First-principles data

- monoclinic HfO₂(1̄11) hydroxylated to 2.3 bridged and 2.3 terminal OH groups/nm², surface O atom (bonded to 3 Hf, and to Hf of the adsorbate; 1.4 Å below the adsorbate-free surface's top heavy atom) beside the adsorbed product of the step O-H* + HfBr4 → O-HfBr3* + HBr, coverage 0.76 per nm²: r2SCAN+rVV10 (remark: the product may have lower forms) shortest O–Hf bond 2.15 Å, O-Hf bond length (max) 2.26 Å, O–Hf bond length to the adsorbate 2.21 Å